* WTe2O8 (#164): rVV10 cell volume per atom 13.5 Å³/atom
* Sr2GeI6 (#166): DFT (LDA) cell volume per atom 38.7 Å³/atom
* BaAuAs2 (#63): DFT (r2SCAN) formation energy -0.77 eV per atom
* ordered Ag2Te0.5Se0.5 (#99): DFT (PBEsol) (remark: without LO-TO splitting) top zone-centre optical mode 225 cm⁻¹
* InGaP2 (P3m1), -2.25% uniaxial strain along [1-100]: DSH calculated lowest direct bandgap 1.504 eV [expt.: unstrained Ga0.5In0.5P (alloy, F-43m): band gap = 1.98 eV]
* CuZnSn2O6 (#146): SevenNet-l3i5 (machine-learned potential) (remark: without LO-TO splitting) top zone-centre optical mode 556 cm⁻¹
* LiIrSe2 (R-3m), +1.5% biaxial strain in the (11-20) plane: DFT (PBEsol) calculated band gap Eg 0.64 eV
* LaZn2Ge2 (C2/m): MACE-MPA-0 (machine-learned potential) bulk elastic modulus 71 GPa